When IrCo4Al5(110) (P4/mmm) (film 8.1 angstroms in thickness) is calculated with DFT-HSE06, the calculated band gap is 0.0 eV.